- MnRhBi3 (C2/m), rhenium atom occupying a manganese lattice site (Re_Mn) (10-fold site), on 1 of 6 sublattice sites: AM05 (remark: doubtful: it includes the strain energy of another functional's geometry) substitution energy E_sub 1.89 eV
- Ca2Pd2Ag (C2/m), cadmium atom occupying a silver lattice site (Cd_Ag), on 1 of 6 sublattice sites: HSE06 (remark: doubtful: it includes the strain energy of another functional's geometry) substitution energy E_sub -0.37 eV